DFT results

r²SCAN+U+rVV10 predicts that orthorhombic Sr$_3$Fe$_2$O$_5$ [Immm] has a calculated energy gap of 1.38 eV.
r²SCAN+rVV10 gives rhombohedral Li$_2$ReO$_3$ [R-3c] a maximum on-site magnetic moment of 1.26 Bohr magnetons, a μ$_{0M}$ of 0.00 T and a ferromagnetic stabilization energy relative to the lowest competing magnetic order of -309 meV per magnetic atom.
PBE gives rhombohedral InAlF$_6$ [R-3] a heat of formation of -3.00 eV atom⁻¹.
r²SCAN+rVV10 gives hexagonal KMo$_3$S$_3$ [P6$_3$/m] a heat of formation of -0.94 eV atom⁻¹.
HSE06 predicts that monoclinic SrV$_8$O$_{20}$ [P2] has a D$_{calc}$ of 3.11 g/cm³.
r2SCAN predicts that orthorhombic Ba$_2$MnIF$_5$ [Immm] has a ΔE vs. competing phases of 24 meV atom⁻¹.
r2SCAN gives hexagonal CoTe (cobalt(II) telluride) [P6$_3$/mmc] a heat of formation of -0.04 eV atom⁻¹. Experimentally, it has a formation enthalpy of -37.6 kJ/mol, or -0.195 eV/atom (NiAs type, 298 K).
r²SCAN+rVV10 predicts that cubic Cs$_2$LiAlF$_6$ [Fm-3m] has a D$_{calc}$ of 4.61 g/cm³, a ΔE vs. competing phases of 67 meV atom⁻¹ and a cohesion energy of 4.66 eV atom⁻¹.
r²SCAN+U predicts that Li2CrMoO4 [R-3m] has a heat of formation of -2.21 eV atom⁻¹.
r2SCAN gives Ti3Ru2PdSb3 [Imm2] a modulus of elasticity in shear of 41 GPa and a Young's modulus of 113 GPa.
r²SCAN+rVV10 gives RhSCl [F-43m] a mean atomic volume of 20.5 Å³/atom.
r²SCAN+U gives orthorhombic FeAlF$_5$ [Immm] a maximum on-site magnetic moment of 3.42 Bohr magnetons, a μ$_{0M}$ of 0.00 T and a ferromagnetic stabilization energy relative to the lowest competing magnetic order of -1 meV per magnetic atom.
PBE gives orthorhombic Ca$_2$AuBi [Cmcm] a magnetic moment of 0.00 μB/atom.
PBE predicts that orthorhombic Cs$_2$MnS$_2$ [Ibam] has a heat of formation of -1.02 eV atom⁻¹.
r²SCAN+rVV10 gives ScZnPO [R-3m] a heat of formation of -1.94 eV atom⁻¹.
r2SCAN predicts that rhombohedral U$_2$CN [R-3m] has a mean atomic volume of 15.2 Å³/atom.
r²SCAN+rVV10 predicts that monoclinic Mg(ClO$_4$)$_2$ (magnesium perchlorate) [P2$_1$/c] has a magnetic moment of 0.00 μB/atom.
r²SCAN+D4 predicts that MoTeSe [P21/m] has a D$_{calc}$ of 6.96 g/cm³, a ΔE vs. competing phases of 21 meV atom⁻¹ and a total DOS at the Fermi energy of 0.26 per eV per atom.
r²SCAN+rVV10 gives triclinic BiMnO(AsO$_4$) [P-1] a maximum on-site magnetic moment of 4.15 Bohr magnetons, a μ$_{0M}$ of 0.00 T and a ferromagnetic stabilization energy relative to the lowest competing magnetic order of -8 meV per magnetic atom.
r2SCAN predicts that monoclinic Gd$_2$MnFeC$_4$ [Pm] (remark: the magnetic order is undecided) has a maximum on-site magnetic moment of 7.02 Bohr magnetons, a μ$_{0M}$ of 1.12 T, an abs((N_↑ − N_↓)/(N_↑ + N_↓)) at E$_F$ of 38 % and a ferromagnetic stabilization energy relative to the lowest competing magnetic order of -37 meV per magnetic atom.
r2SCAN predicts that hexagonal CsScCl$_3$ [P6$_3$/mmc] has a spin polarisation of the current along its most favourable direction of 0.0 %, a max. AM spin splitting of 0.00 eV, an average altermagnetic spin splitting of 0.000 eV and an energy of the lowest non-altermagnetic order relative to the lowest altermagnetic order of -0.2 meV per magnetic atom.
r²SCAN+U gives orthorhombic LiTiVO$_4$ [Cmc2$_1$] a heat of formation of -2.83 eV atom⁻¹.
r²SCAN+rVV10 predicts that orthorhombic RbYMnTe$_3$ [Cmcm] has a D$_{calc}$ of 4.94 g/cm³, a ΔE vs. competing phases of -17 meV atom⁻¹ and a cohesion energy of 4.00 eV atom⁻¹.
r²SCAN+rVV10 gives rhombohedral W$_2$Se$_3$S [R3m] a magnetic moment of 0.00 μB/atom.